Calculated properties

| Formula | Symmetry | System | Theory | Remark | Onset temperature of the fully disordered phase (ML-potential cluster expansion) [K] |
|---|---|---|---|---|---|
| Ac$_3$RuIr$_2$Sn$_3$ | #189 | pair: Ir Ru | PET-MAD, in a cluster expansion on structures that the potential relaxed and DFT didn't | or higher | 4000 |